Simulation summary

Compound	Symmetry	Functional	σ<sub>abs</sub>/V for a small spherical nanoparticle in water at λ = 400–700 nm [μm²/μm³]	σ<sub>abs</sub>/V for a small spherical nanoparticle in water at λ = 700–1350 nm [μm²/μm³]
BaCa<sub>2</sub>LaCu	P4/mmm	r2SCAN	40	7.0